Computed values

[MACE-MPA-0 (machine-learned potential)] GeSb2SeTe3, neutral Se-on-Sb antisite (SeSb) (site 1 of 2) in a sheet, 28-atom host supercell, chemical potentials taken from the elemental phases: formation energy E_f = 1.0 eV
[r²SCAN] Cd2MgZn3O6 (P1): electron effective mass = 0.19 m0
[GGA-PBEsol] corundum-type O3Ti2, (0001) facet, 6.9 Å thick film: WF = 3.1 eV [experimental value: O3Ti2 (R-3c): work function = 3.9 eV (single crystal, (10-12) face, UHV cleaved)]
[GGA-PBE] HfSi8TiWZr (P2): density ρ = 6.655 g/cm³, mean nearest-neighbour (NN) spacing = 2.575 Å, a-axis lattice constant = 6.076 Å, cell length b = 4.906 Å, lattice parameter c = 6.082 Å, β angle of the conventional unit cell = 91.93 deg
[PET-OMAD-S (machine-learned potential)] C2TaTi (P2/m): ΔEf = -0.9 eV atom⁻¹
[PBE+D3(BJ)] Mo3NbS4Se4 (P3m1), As-for-Se substitution (AsSe) (site 1 of 4), 1 out of 12: substitution energy E_sub = 1.5 eV
[RPBE] CuPt-ordered In2SbAs (R3m), (11-20) surface, 9.1 Å film (remark: doubtful: it includes the strain energy of another functional's geometry): surface formation energy = 0.3 J/m²
[GGA-PBE] YGaInN3 (Cc) (remark: doubtful): hole effective mass mh* harmonically averaged over directions = 1.564 m0
[SevenNet-0 (machine-learned potential)] 1T-PtSe2 (P-3m1), neutral H interstitial, 27-atom cell, Pt-rich (remark: doubtful: it includes the strain energy of another functional's geometry): formation energy E_f = 1.0 eV
[GGA-PBEsol] La5Sb3 (P6_3/mcm), neutral H at an interstitial site (H(i)), cell size N_atoms = 32: density of states N(E) averaged over approximately EF ± 0.4 eV = 0.912 states/eV per atom
[GGA-PBE] TaNbO5 (Pmm2), neutral Nb-on-Ta antisite (5-fold site), 28-atom cell: mean radial displacement of the defect's first coordination shell (positive outward) = -0.008 Å, maximum atomic displacement in the host lattice = 0.013 Å
[GGA-PBEsol] thortveitite (O7Sc2Si2) (C2/m), (110) facet, 5.1 Å thick film: electron affinity (EA) = 3.3 eV
[GGA-PBEsol] hcp Al (P6_3/mmc): a-axis lattice constant = 2.817 Å, lattice parameter c = 4.753 Å, density ρ = 2.744 g/cm³, mean nearest-neighbour (NN) spacing = 2.817 Å, average distance between Al and its 12 nearest neighbours = 2.848 Å [experimental value: Al (fcc, Fm-3m): density = 2.7 g/cm³]
[r²SCAN] CaGe2Pd2 (I4/mmm), (100) facet, 4.3 Å thick film: surface formation energy = 1.0 J/m²
[GGA-PBEsol] elpasolite AgCl6Cs2Sb: ΔEf = -1.3 eV atom⁻¹
[LDA] thortveitite-type In2O7Si2, (110) facet, 15.4 Å thick film: mean nearest-neighbour (NN) spacing = 1.715 Å, distance between the top and bottom atomic planes of the slab = 14.60 Å, smallest interatomic separation = 1.610 Å